Crystal & Symmetry & System & Functional & Surface energy γ [J/m2] \\
\hline
Mn$_{3}$Co$_{3}$Ga$_{2}$ & P$\bar{4}$m2 & (0 0 1) surface plane & r2SCAN & 1.87 \\